Computed values

Q: What does MS-PBEl give for a neutral Hf-site vacancy (V_Hf) (8-fold site) in Hf5Pt3 (P63/mcm) (32-atom simulation cell)?
A: The electronic DOS in a window of about ±0.4 eV centered on the Fermi energy is 0.822 states/eV per atom.

Task: estimate the HISS result for a neutral Ni vacancy (site 3 of 3) in Ru3PtNi3Ge4 (P3m1) (33-atom cell).
Answer: electronic DOS in a window of about ±0.4 eV centered on the Fermi energy 0.445 states/eV per atom